DFT results

Compound  Symmetry  Case  Theory  Remark  Result
In$_{2}$Al$_{3}$BN$_{6}$  P3m1  -  GGA-PBE  -  ΔE$_{f}$ -0.50 eV per atom
Sn3Si  P3m1  -1.5% uniaxial strain along [0001]  GGA-PBE  -  calculated energy band gap 0.00 eV
GeYSbS4  I-4m2  -  GGA-PBE  -  average volume per atom 23.5 Å^3/atom
InGaN$_{2}$  P$\bar{4}$m2  -  LDA  -  bulk modulus B 170 GPa
Hg$_{2}$BeSTe$_{2}$  Imm2  -  GGA-PBEsol  -  ΔE$_{f}$ -0.20 eV per atom
GaAl2As3  P3m1  -  PBEsol0  -  calculated direct gap E$_{g}$,dir 2.261 eV
EuAu$_{2}$Sn  Fm$\bar{3}$m  biaxially strained by +2.4% in the (110) plane, cell otherwise fixed  GGA-PBEsol  -  magnetization M 1.70 Bohr magnetons per atom
Li$_{2}$Sr  Fd$\bar{3}$m  -  LDA  without LO-TO splitting  top zone-centre optical mode 286 cm⁻¹
ScCuS$_{2}$  P3m1  -  GGA-PBE  -  direction-averaged hole mass m$_{h}$ (harmonic mean) 0.493 mₑ
PbGeSi$_{2}$O$_{8}$  P3m1  -  GGA-PBE  -  ΔE$_{f}$ -1.80 eV per atom
ZrFe6Si6  Cmmm  +2.25% uniaxial strain along [1-100]  GGA-PBE  doubtful  average volume per atom 12.6 Å^3/atom
Zn$_{6}$MoWN$_{8}$  Pm  (010)-plane biaxial strain: +1.5%  r²SCAN  -  a-axis length 5.390 Å; lattice parameter b 6.430 Å; lattice parameter c 5.724 Å; theoretical density 6.563 g/cc; average nearest-neighbor distance 1.936 Å; distance from tungsten to the closest atom in its first coordination shell 1.871 Å
PtAsF  P3m1  P = 2 GPa  HSE  -  calculated direct gap E$_{g}$,dir 2.087 eV
K2NiF4-type dipotassium manganese tetrafluoride  -  biaxially strained by +1% in the (001) plane, cell otherwise fixed  GGA-PBEsol  -  average nearest-neighbor distance 2.229 Å; distance from potassium to the closest atom in its first coordination shell 2.585 Å; distance from K to its farthest first-shell neighbor 2.975 Å
Hf$_{2}$Si$_{3}$C$_{5}$  R3m  -  GGA-PBE  -  calculated direct gap E$_{g}$,dir 0.775 eV
ScSiGeNbO$_{8}$  I$\bar{4}$m2  -  LDA  -  Debye temperature derived from elastic moduli 687.6 K